Simulation summary

Formula, Space group, lab value, Theory, Result
alpha′-FeCo, -, ordered moment 2.9 μB (for Fe), BLYP, density of states within about 0.2 eV of the Fermi energy 0.741 states/eV per atom; spin polarization near E_F -63.17 %; highest spin magnetic moment among all atomic sites 2.729 μB
ordered EuS₀.₅Te₀.₅, #123, -, GGA-PBEsol, mean Fermi speed 1.382 10⁵ m/s; highest spin magnetic moment among all atomic sites 6.581 μB